B solute atom at the Σ9 (221) symmetric tilt grain boundary about the [1-10] axis in body-centred cubic Mo, best interstitial site found, one segregated atom per 0.89 nm² of boundary plane by r²SCAN (remark: this method missed its lab check) → E_seg vs. interstitial solute in bulk Mo (E_seg < 0: segregation favored) -2.95 eV